Crystal	Symmetry	Theory	Result
tetragonal AgIn3Sb2Te2	P-4m2, No. 115	HSE06	calculated band gap 0.5 eV
tetragonal AgBaMnP	P4/nmm, No. 129	r2SCAN	net magnetic moment 0.0 μB per atom
Ba4ZnIn	P4/mmm	r²SCAN+rVV10	absorption of a small sphere in water (400 to 700 nm) 37 μm²/μm³; absorption of a small sphere in water (700 to 1350 nm) 8.3 μm²/μm³
rhombohedral AsLa2Se	R-3m, No. 166	r²SCAN+rVV10	reflectance (450 nm) 28 %; reflectance (550 nm) 25 %; reflectance (633 nm) 17 %; reflectance (650 nm) 15 %
monoclinic La3NiSn3	C2/m, No. 12	r2SCAN	states at Fermi level with spin-orbit coupling 0.64 per eV per atom
trigonal Ca2Cl6Pb	P-31m, No. 162	r²SCAN+rVV10	mean Bader charge (Ca) 1.60 e; mean Bader charge (Pb) 1.39 e; mean Bader charge (Cl) -0.76 e
tetragonal AuMgSr	P4/nmm, No. 129	r2SCAN	plasma frequency 4.80 eV; rms Fermi velocity 6.05 ×10⁵ m/s; resistivity times mean free path 14.5 ×10⁻¹⁶ Ω m²; lowest plasma frequency 3.47 eV; highest plasma frequency 5.35 eV; resistivity times mean free path along best axis 11.9 ×10⁻¹⁶ Ω m²
monoclinic InSr8Zn2	C2/m, No. 12	r2SCAN	resistivity times mean free path along worst axis 54.3 ×10⁻¹⁶ Ω m²; spin polarisation of current -75 %
La2NiPd3Ge4	P-4m2	r2SCAN	resistivity times mean free path along worst axis 29.5 ×10⁻¹⁶ Ω m²
monoclinic CrCsF6Ti	C2, No. 5	r²SCAN+U shifted to the HSE06 gap	onset of direct absorption at 1 per μm 2.99 eV; calculated onset above band gap 0.02 eV; onset of direct absorption at 10 per μm 3.16 eV; direct absorption at 589 nm 0.00 per μm; efficiency of an ideal solar cell 0.5 μm thick by direct absorption 3.8 %
orthorhombic MnO5Sr2Y	Cmc21, No. 36	r²SCAN+U	nearest neighbours (Mn–O) 1.91 Å; nearest neighbours (Y–O) 2.20 Å; nearest neighbours (Sr–O) 2.44 Å
orthorhombic AuBaGa2In	Imm2, No. 44	r2SCAN	formation energy -0.6 eV per atom
monoclinic LiNa3Te6U2	C2/m, No. 12	r²SCAN+rVV10	hole mass (at 2° from a) 3.4 m_e; hole mass (along b) 8.3 m_e; hole mass (at 2° from the normal to the ab plane) 39 m_e
tetragonal Al3BaSi	I4mm, No. 107	r2SCAN	absorption of a small sphere in water (400 to 700 nm) 11 μm²/μm³; absorption of a small sphere in water (700 to 1350 nm) 4.4 μm²/μm³
Ba3MnSn2O9	P-3m1	r²SCAN+U	electrons per atom (filled shells, Sn 5p) 0.9; band centre from the valence band top (filled shells, Sn 5p) -4.11 eV; electrons per atom (filled shells, O 2p) 5.2; band centre from the valence band top (filled shells, O 2p) -1.86 eV
tetragonal Ge2IrLaSi	I4mm, No. 107	r2SCAN	shear modulus 61.1 GPa; Young's modulus 156 GPa; Poisson ratio 0.28; density 8.66 g/cm³; hydrostatic bulk modulus 116 GPa; universal anisotropy index 0.04